RhZn7 intermetallic (Fm-3m), Ir atom occupying a Rh lattice site, on 1 of 4 sublattice sites by PBEsol => electronic DOS in a window of about ±0.4 eV centered on the Fermi energy 0.344 states/eV per atom
ordered Hf0.5Zr0.5S1.25Se0.75 (P3m1), P atom occupying a S lattice site (site 5 of 5), on 1 of 15 sublattice sites by r2SCAN+D3(BJ) => length of lattice vector a 3.696 Å, unit cell dimension c 23.68 Å, mean dopant–neighbour distance over the 3 closest atoms 2.563 Å, volume change per atom -0.981 %
cobalt titanium tin oxide (Co2TiSnO6) (R3) by rigid-ion Morse (force field) => bulk modulus K 148 GPa
Rb2MgCl2Br2 (I4/mmm), (100) surface, 10.0 Å film by HSE06 => conduction band minimum below the vacuum level 1.6 eV
yttrium platinum boride (YPt2B) (P3_212), Al atom occupying a Pt lattice site, on 1 of 18 sublattice sites by r2SCAN+rVV10 (remark: doubtful) => substitution energy 2.3 eV
CP2Sc4 (Pbam), (010) surface plane, 15.5-Å-thick slab by r2SCAN => theoretical band-gap energy 0.0 eV
Ru2Co3Ni2 (Cm) by r2SCAN => net magnetic moment μ 1.4 μB per atom
zirconium titanium gallium antimonide (Zr3Ti3GaSb2) (P-62m) by LDA => theoretical band-gap energy 0.0 eV
silicon (P2_1/m), neutral vacancy (site 3 of 9), supercell of 36 atoms by HISS (remark: doubtful: the cell, or its vacuum, may be too small for this result) => theoretical largest gap near E_F 1.421 eV, theoretical highest occupied to lowest unoccupied eigenvalue gap 1.421 eV; vs observed: undoped Si (phase not stated): band gap = 1.12 eV (indirect, intrinsic)
hafnium titanium molybdenum nitride (HfTi4MoN6) (C2/m) by HSE03 => theoretical band-gap energy 0.0 eV
TaNi6Ga intermetallic (P4/mmm), Nb atom occupying a Ta lattice site, on 1 of 4 sublattice sites by PBEsol (remark: doubtful: the average over energy may be far from the value at the Fermi level itself, and can even change the other way) => electronic DOS in a window of about ±0.4 eV centered on the Fermi energy 0.437 states/eV per atom
Hf2CoNiGe4 (Pm) by PBEsol => electronic DOS in a window of about ±0.4 eV centered on the Fermi energy 0.438 states/eV per atom